Calculated properties

| formula | symmetry | system | theory | remark | result |
|---|---|---|---|---|---|
| HfFe2SnSb | I4mm | - | DFT (PBE) | not the ground state | average DOS within approximately ±0.4 eV of the Fermi level 0.860 states/eV per atom; largest atomic spin magnetic moment 2.557 μ_B |
| Al4C2Ge | R3m | - | DFT (PBE) | doubtful: it includes the strain energy of another functional's geometry | formation energy per atom 0.1 eV per atom |
| Hg3Sb | Pmm2 | on the lattice of Ag3Sb | DFT (PBEsol) | - | compression modulus 151 GPa |
| NbMo3 | Pm-3n | - | DFT (PBE) | - | average DOS within approximately ±0.2 eV of the Fermi level 0.768 states/eV per atom |
| ordered Zr0.2Ti0.8N | Immm | +2% (001) biaxial strain | PET-OMAD-S (machine-learned potential) | - | elastic strain energy 11.27 meV atom⁻¹; average in-plane normal stress (+ tensile, − compressive) 8.978 GPa |
| NaSr2SiI | P4mm | - | PET-OMat-S (machine-learned potential) | - | lowest Γ-point phonon frequency excluding acoustic modes (imaginary reported as negative) 41.37 cm⁻¹ |
| MgCdSn2O6 | R3 | +0.75% biaxial strain in the (11-20) plane | SevenNet-l3i5+D3(BJ) (machine-learned potential) | - | elastic strain energy 0.934 meV atom⁻¹; average in-plane normal stress (+ tensile, − compressive) 1.602 GPa |
| MnFePt2Ni4 | C2/m | +0.75% uniaxial strain along [001] | DFT (PBE) | - | average DOS within approximately ±0.2 eV of the Fermi level 0.704 states/eV per atom; spin polarization P close to the Fermi level -41.91 %; largest atomic spin magnetic moment 3.414 μ_B; elastic strain energy 0.476 meV atom⁻¹; uniaxial stress (tension positive) 1.929 GPa |